Simulation summary

crystal	system	functional	remark	ΔG(separated reactants → reactant complex) at 25 °C [kJ/mol]	ΔG of the adduct intermediate with respect to the separate reactants at 25 °C [kJ/mol]	Gibbs free energy of TS2 (Ge–H bond cleavage with H transfer) relative to the separated reactants at 25 °C [kJ/mol]	free energy of the product complex with respect to the isolated reactants at 25 °C [kJ/mol]
cleavage of the Ge–H bond in the germanium cluster model Ge(GeH3)2F–H by HF in aqueous solution	with 3 extra explicit water molecules and 1 M etchant, via an associative route	PBE0-D3(BJ)/SMD//B3LYP-D4	this method missed its lab check	23.9	44.2	114.3	13.7